DFT results

L10 PtZn | WC | calculated band gap: 0.00 eV